{"compound": "triclinic InGaAl2S5O", "space_group": "P1, no. 1", "system": "(001) in-plane biaxial strain of +3%, no out-of-plane cell relaxation", "method": "SevenNet-l3i5 (machine-learned potential)", "E(ε) − E(0) [meV/atom]": 14.38, "⟨σ_∥⟩ (tension positive) [GPa]": 3.636}
{"compound": "tetragonal NbBi", "space_group": "I4_1md, no. 109", "system": "(001) in-plane biaxial strain of +1.6%, no out-of-plane cell relaxation", "method": "PBE", "E(ε) − E(0) [meV/atom]": 9.227, "⟨σ_∥⟩ (tension positive) [GPa]": 4.036}
{"compound": "cubic ordered Ba0.75Sr0.25O", "space_group": "Pm-3m, no. 221", "system": "+1.5% uniaxial deformation along [001]", "method": "MACE-MPA-0 (machine-learned potential)", "E(ε) − E(0) [meV/atom]": 1.412, "uniaxial stress (tension positive) [GPa]": 1.405}
{"compound": "monoclinic ScAu2FeO4", "space_group": "C2/m, no. 12", "system": "(001) in-plane biaxial strain of +1%, no out-of-plane cell relaxation", "method": "SevenNet-0 (machine-learned potential)", "E(ε) − E(0) [meV/atom]": 2.067, "⟨σ_∥⟩ (tension positive) [GPa]": 2.357}
{"compound": "Si5C2Ge3", "space_group": "I-4m2", "system": "+3% biaxial strain in the (001) plane", "method": "PET-OMAD-S (machine-learned potential)", "E(ε) − E(0) [meV/atom]": 16.60, "⟨σ_∥⟩ (tension positive) [GPa]": 5.170}
{"compound": "In2TaVO8", "space_group": "Amm2", "system": "+2.4% uniaxial strain along [010], other dimensions held", "method": "PBEsol", "E(ε) − E(0) [meV/atom]": 4.315, "uniaxial stress (tension positive) [GPa]": 4.426}
{"compound": "tetragonal Ni6SbTe2", "space_group": "I4mm, no. 107", "system": "-1% (110) biaxial strain", "method": "PET-MAD-S 1.6 (machine-learned potential)", "E(ε) − E(0) [meV/atom]": 1.349, "⟨σ_∥⟩ (tension positive) [GPa]": -1.439}
{"compound": "orthorhombic ordered Zr0.5Ti0.5Si", "space_group": "Pmn2_1, no. 31", "system": "(001) in-plane biaxial strain of +2.4%, no out-of-plane cell relaxation", "method": "PET-OMat-S (machine-learned potential)", "E(ε) − E(0) [meV/atom]": 18.50, "⟨σ_∥⟩ (tension positive) [GPa]": 7.136}
{"compound": "hexagonal HfMn6Sn6", "space_group": "P6/mmm, no. 191", "system": "(0001) in-plane biaxial strain of +1.5%, no out-of-plane cell relaxation", "method": "PET-OMat-S (machine-learned potential)", "E(ε) − E(0) [meV/atom]": 5.599, "⟨σ_∥⟩ (tension positive) [GPa]": 3.269}
{"compound": "monoclinic Sc4In3YN8", "space_group": "Pm, no. 6", "system": "(001) in-plane biaxial strain of +1.6%, no out-of-plane cell relaxation", "method": "r2SCAN", "E(ε) − E(0) [meV/atom]": 8.807, "⟨σ_∥⟩ (tension positive) [GPa]": 7.317}
{"compound": "monoclinic CSi9", "space_group": "Cm, no. 8", "system": "-1.2% uniaxial deformation along [001]", "method": "SevenNet-0 (machine-learned potential)", "E(ε) − E(0) [meV/atom]": 1.012, "uniaxial stress (tension positive) [GPa]": -1.488}
{"compound": "C15 SrIr2", "system": "-3.6% uniaxial deformation along [111]", "method": "PBE", "E(ε) − E(0) [meV/atom]": 13.42, "uniaxial stress (tension positive) [GPa]": -6.118}
{"compound": "Zn2InAl3O8", "space_group": "Cm", "system": "+1% uniaxial strain along [100]", "method": "PBE", "E(ε) − E(0) [meV/atom]": 0.743, "uniaxial stress (tension positive) [GPa]": 2.406}
{"compound": "orthorhombic CsSnBr2I", "space_group": "Amm2, no. 38", "system": "-2% uniaxial deformation along [001]", "method": "PET-MAD-S 1.6 (machine-learned potential)", "E(ε) − E(0) [meV/atom]": 1.275, "uniaxial stress (tension positive) [GPa]": -0.490}
{"compound": "LaAgPb5", "space_group": "P4/mmm", "system": "+0.75% biaxial strain in the (001) plane", "method": "PBE", "remark": "doubtful", "E(ε) − E(0) [meV/atom]": 0.218}
{"compound": "tetragonal RbMg2AsSe", "space_group": "I-4m2, no. 119", "system": "-1.5% (001) biaxial strain", "method": "PBEsol+D3", "E(ε) − E(0) [meV/atom]": 3.195, "⟨σ_∥⟩ (tension positive) [GPa]": -1.142}